Simulation summary

1. Si(100)-(2×1), with one H on each dimer atom, etch step F2(g) → F (on a further Si and a further Si) + F (on a further Si), with the surface's Si-Si and Si-Si parted (the first reaction of F2 near the Si-O back bond of (*O)2(*SiH)SiH; O inserted in two of its back bonds), 1.18 nm² cell: r2SCAN+rVV10 zero-point correction to the reaction energy (from the separated reactants to the product) 0.05 eV
2. Ge-terminated Si(001)-(2×1), clean apart from the reaction site, with Ge as the top atomic layer, reaction SiHCl* → SiH* + Cl* (decomposition of an adsorbed fragment; the group's Cl moves to a surface Ge atom that is three or more bonds from its site) bridging neighbouring atoms of two dimers in one row (Ge and Ge), A = 2.36 nm² per surface cell: r2SCAN+rVV10 (remark: a state with two lone dangling bonds may have a lower, spin-polarized form; the initial surface has a lower form) zero-point correction to the reaction energy -0.02 eV